First-principles data

| crystal | space group | case | theory | remark | result |
|---|---|---|---|---|---|
| TiAl | P4/mmm | N bound to the Ti vacancy, N with 2 Al and 3 Ti neighbors | DFT (r2SCAN) | run without spin, though r2SCAN would give the crystal moments | minimum N-Al distance 1.98 angstrom; minimum N-Ti distance 2.00 angstrom; d(N–V_Ti) with the vacancy at the nearest ideal Ti site 1.91 angstrom |
| RuAl (CsCl structure) Σ3 (112)[1-10] STGB containing interstitial N | - | solute coverage 4.59 atoms/nm² | DFT (r2SCAN) | - | minimum N-Al distance 1.96 angstrom; minimum N-Ru distance 2.00 angstrom; q_Bader(N solute) -1.67 e; additional expansion perpendicular to the boundary plane vs. the clean boundary 0.25 angstrom |
| Al | Fm-3m | Ti_Al + N_i defect complex, supercell of 108 sites, pair distance 3.51 Å, 2 shared host neighbours, N with 4 neighbouring Al | DFT (r2SCAN) | - | minimum N-Al distance 1.83 angstrom |